Simulation summary

orthorhombic yttrium molybdate (space group Pbcn, no. 60); r²SCAN; C44 25.2 GPa; C55 11.0 GPa; C66 11.7 GPa
CrVO3 (space group P1, no. 1); r2SCAN+U; C24 1.5 GPa; C25 -0.1 GPa; C26 -0.6 GPa; C34 9.2 GPa; C35 4.5 GPa; C36 4.1 GPa
Rb2PdTe2 (space group Immm); r2SCAN+rVV10; C11 69.8 GPa; C12 19.0 GPa; C13 10.9 GPa; C22 37.9 GPa; C23 15.2 GPa; C33 41.4 GPa
SrPt4Ge2 (space group P42/mnm); r²SCAN; C11 207 GPa; C12 129 GPa; C13 132 GPa; C33 240 GPa; C44 56.6 GPa; C66 72.7 GPa